rev-vdW-DF2 run on amorphous SiO2 with 4.1 OH/nm², band of the C-H stretch of CH bonded to two C and Hf (5 modes per cell) at the reacting site before the step O-H* + (O)2Hf(C5H5)(NMe2)* → (O)3Hf(C5H5)* + HNMe2 (earlier: HfCp(NMe2)3 binds at O-H and loses NMe2 as HNMe2, then the grafted group loses NMe2 as HNMe2 to another O-H), 1.5 nm² surface cell (remark: not checked against measurements; one small patch, and a learned potential made the glass) finished: infrared band strength per cell for out-of-plane polarisation = 0.2 km/mol